{"formula": "WSe2-MoSe2-WSe2 sandwich structure with AbA-CaC-AcA stacking order from bottom to top", "case": "stacking sequence read from the bottom up, capital letters denote anions, lattice-matched by strain", "xc": "DFT-LDA", "remark": "not checked against measurements; the LDA lacks long-range dispersion", "areal binding energy per interlayer interface [meV/Å^2]": 13.15}
{"formula": "4-layer stack of H-MoTe2 in AbA BcB CaC BcB stacking", "case": "bottom-up stacking notation, uppercase anions", "xc": "DFT-LDA", "remark": "not checked against measurements; the LDA lacks long-range dispersion", "areal binding energy per interlayer interface [meV/Å^2]": 13.64}